Calculated properties

At the LDA level, a two-dimensional (2D) nanosheet of InSb3Te6 (remark: doubtful) shows an electron affinity of 4.89 eV.
According to r²SCAN, a (010)-oriented ordered In0.4Ga0.4Al0.2P surface in Cm (7.9-Å-thick slab) has an electron affinity of 4.00 eV.
At the LDA level, a (100)-oriented ordered Sc0.75Ga0.25N surface in I4/mmm (9.0-Å-thick slab) shows an electron affinity of 3.40 eV.
According to PBE, a (010)-oriented Ti2N2O surface in Cmc21 (9.1-Å-thick slab) has an electron affinity of 2.77 eV.
At the r²SCAN level, the (100) surface of α-cristobalite SiO2 in P43212 (7.5 Å film) shows an electron affinity of 1.76 eV. As measured, SiO2 (amorphous) has an electron affinity of 0.9 eV (298 K).
According to r2SCAN+D3(BJ), a (110)-oriented film of TlAs (thickness ~9 Å, P replacing the outermost As atoms) has an electron affinity of 4.64 eV.
At the PBE level, a (110)-oriented zincblende HgTe surface (11.7-Å-thick slab) shows an electron affinity of 4.53 eV. In experiments on HgTe (F-43m), the electron affinity is 5.5 eV.
At the PBE level, the (010) surface of GeSnO4 in Cmmm (13.1 Å film) shows an electron affinity of 6.40 eV.
At the r²SCAN level, a (11-20)-oriented ordered PbS0.5Se0.5 surface in R-3m (8.6-Å-thick slab) shows an electron affinity of 3.37 eV.
According to HSEsol, a sheet of MoO3-II in P21/m (2 layers) has an electron affinity of 6.72 eV. In experiments on MoO3 (Pnma), the electron affinity is 6.4 eV.
According to PBE+D3(BJ), a (110)-oriented zincblende AlP surface (13.6-Å-thick slab) has an electron affinity of 4.68 eV.
According to PBE, the (001) surface of Ga2Ge2O7 in C2/c (9.3 Å film) has an electron affinity of 4.59 eV.